First-principles data

crystal	symmetry	theory	remark	ΔE_mix vs. Fm-3m Cs2SnI6 and Fm-3m Rb2SnI6 [meV per atom]
cubic CsRbSnI6	F-43m	PBEsol	doubtful: the cell and its end members may not have kept one structure	0.216